DFT results

monoclinic RbBe$_{3}$H$_{7}$ [C2, monoclinic]
functional: r2SCAN meta-GGA
D$_{calc}$: 1.69 g/cm3
energy above the lowest-energy combination of other phases: 10 meV/atom
cohesive energy per atom: 2.75 eV per atom

hexagonal Hf$_{5}$CuGe$_{3}$ [P6$_{3}$/mcm, hexagonal]
functional: r2SCAN meta-GGA
D$_{calc}$: 12.07 g/cm3
energy above the lowest-energy combination of other phases: 69 meV/atom
cohesive energy per atom: 5.86 eV per atom
DOS(E$_{F}$): 0.60 per eV per atom

rhombohedral TlAlO$_{2}$ [R32, rhombohedral]
functional: r2SCAN meta-GGA
D$_{calc}$: 7.36 g/cm3
energy above the lowest-energy combination of other phases: -13 meV/atom
cohesive energy per atom: 5.17 eV per atom

rhombohedral lead(II) phosphate
functional: r2SCAN meta-GGA
D$_{calc}$: 7.62 g/cm3
energy above the lowest-energy combination of other phases: 15 meV/atom
cohesive energy per atom: 4.97 eV per atom
lab value: Pb3(PO4)2 (C2/c): density = 7.45 g/cm³

Y2HgGa3 [Fmmm], no spin
functional: r2SCAN meta-GGA
D$_{calc}$: 7.59 g/cm3
cohesive energy per atom: 3.52 eV per atom
DOS(E$_{F}$): 0.49 per eV per atom

orthorhombic DyBi$_{2}$ [Cmce, orthorhombic]
functional: r2SCAN meta-GGA
D$_{calc}$: 10.62 g/cm3
energy above the lowest-energy combination of other phases: 96 meV/atom
DOS(E$_{F}$): 0.32 per eV per atom

tetragonal LiFeF$_{4}$ [I4$_{1}$/a, tetragonal]
functional: r2SCAN+U
D$_{calc}$: 3.76 g/cm3

orthorhombic potassium dititanate (K$_{2}$Ti$_{2}$O$_{5}$) [Fddd, orthorhombic]
functional: r2SCAN+U
D$_{calc}$: 2.86 g/cm3

cubic Cs$_{2}$TlAlH$_{6}$ [Fm-3m, cubic]
functional: r2SCAN meta-GGA
D$_{calc}$: 4.85 g/cm3
energy above the lowest-energy combination of other phases: 63 meV/atom
cohesive energy per atom: 2.31 eV per atom

orthorhombic chromium arsenate (CrAsO$_{4}$) [Cmcm, orthorhombic]
functional: r2SCAN+U
D$_{calc}$: 4.75 g/cm3
energy above the lowest-energy combination of other phases: -44 meV/atom

tetragonal PdCu$_{6}$Zn [P4/mmm, tetragonal]
functional: r2SCAN meta-GGA
D$_{calc}$: 9.47 g/cm3
energy above the lowest-energy combination of other phases: 26 meV/atom
cohesive energy per atom: 3.74 eV per atom
DOS(E$_{F}$): 0.24 per eV per atom

monoclinic Na$_{3}$Co$_{2}$O$_{5}$ [C2/m, monoclinic]
functional: r2SCAN+U
D$_{calc}$: 4.56 g/cm3
energy above the lowest-energy combination of other phases: 43 meV/atom

delafossite cuprous aluminate [R-3m, rhombohedral]
functional: r2SCAN+rVV10
D$_{calc}$: 5.18 g/cm3
energy above the lowest-energy combination of other phases: -23 meV/atom
cohesive energy per atom: 5.72 eV per atom
lab value: density = 5.06 g/cm³ (delafossite)

orthorhombic copper(II) sulfate (CuSO$_{4}$) [Cmcm, orthorhombic]
functional: r2SCAN meta-GGA
D$_{calc}$: 3.99 g/cm3
energy above the lowest-energy combination of other phases: 17 meV/atom
cohesive energy per atom: 4.24 eV per atom
lab value: CuSO4 (Pnma): cohesive energy = 4.1201 eV per atom (298.15 K, atomisation enthalpy at 298 K); CuSO4 (chalcocyanite, Pnma): density = 3.902 g/cm³ (synthetic, from X-ray cell)

cubic MoBe$_{4}$Si [F-43m, cubic]
functional: r2SCAN meta-GGA
D$_{calc}$: 4.57 g/cm3
energy above the lowest-energy combination of other phases: 221 meV/atom
cohesive energy per atom: 4.26 eV per atom
DOS(E$_{F}$): 0.45 per eV per atom

orthorhombic Mg$_{3}$OsH$_{6}$ [Amm2, orthorhombic]
functional: r2SCAN meta-GGA
D$_{calc}$: 4.31 g/cm3
energy above the lowest-energy combination of other phases: 32 meV/atom
cohesive energy per atom: 3.06 eV per atom